Simulation summary

r2SCAN run on VCo [Pm-3m] finished: Young's modulus = 269 GPa
HSE06 run on ordered ZnSe0.8S0.2 [No. 160] finished: Young's modulus = 78.2 GPa, shear modulus = 30 GPa, bulk modulus = 64 GPa
HSE06 run on BiInS2 (bismuth indium sulfide) [No. 166] finished: Young's modulus = 55.8 GPa, shear modulus = 22 GPa, bulk modulus = 41 GPa
HSE06 run on Ag3PS4 [Pmn21] finished: Young's modulus = 40.4 GPa, shear modulus = 15 GPa, bulk modulus = 48 GPa
HSE06 run on Zn5TeSe4 [I-4] finished: Young's modulus = 72.4 GPa, shear modulus = 28 GPa, bulk modulus = 59 GPa
HSE06 run on TlYS2 (thallium yttrium sulfide) [No. 166] finished: Young's modulus = 70 GPa, shear modulus = 28 GPa, bulk modulus = 48 GPa
HSE06 run on ordered Cd0.5Zn0.5SiP2 [No. 82] finished: Young's modulus = 125.3 GPa, shear modulus = 50 GPa, bulk modulus = 87 GPa, universal index of elastic anisotropy = 0.54